First-principles data

When Ir5Au [P4/mmm, #123] is calculated with r2SCAN, the bulk modulus is 312 GPa. We ran rVV10 on IrSnSe4 [P2/m] and found that its bulk modulus is 54 GPa. We ran PBEsol on V6WFe [Amm2] and found that its bulk modulus is 226 GPa. When CsScSSe [R3m, #160] is calculated with LDA, the bulk modulus is 53 GPa. We ran PET-OMAD-S (machine-learned potential) on In3Sn4 [C2/m, #12] and found that its bulk modulus is 42 GPa. We ran PET-OMat-S+D3(BJ) (machine-learned potential) on MgCu2SnTe4 [I-42m, #121] and found that its bulk modulus is 49 GPa. When Ti2W5 [C2/m, #12] is calculated with EAM (force field), the bulk modulus is 226 GPa. When PbCuO2 [Cmmm, #65] (constrained to the CaCuO2 lattice) is calculated with PBEsol, the bulk modulus is 227 GPa.